According to r2SCAN, ZnIn2GeN4 [Fmm2] has an average volume per atom of 13.4 A^3/atom.
According to r2SCAN, Al2B2PSbAs2 [#1] has an average volume per atom of 18.8 A^3/atom.